DFT results

- monoclinic SrGe2Br5Cl (Cm): SCAN+rVV10 E_form -1.36 eV atom⁻¹
- orthorhombic HfPtGa2 (Cmcm): SCAN (remark: doubtful: it includes the strain energy of another functional's geometry) E_form -0.88 eV atom⁻¹
- rhombohedral LaH2Br (R-3m): LDA E_form -1.35 eV atom⁻¹
- HfZr4 (Immm): HSE06 E_form 0.00 eV atom⁻¹
- rhombohedral LaYGeSe (R3m): PET-MAD-S 1.6 (machine-learned potential) E_form -1.65 eV atom⁻¹
- monoclinic AlGaTa2O8 (Cm): r2SCAN E_form -2.93 eV atom⁻¹
- TiPdGeSi (Pmn21): optPBE-vdW E_form -0.38 eV atom⁻¹
- cubic KVCl6 (F-43m): MACE-MPA-0 (machine-learned potential) E_form -1.37 eV atom⁻¹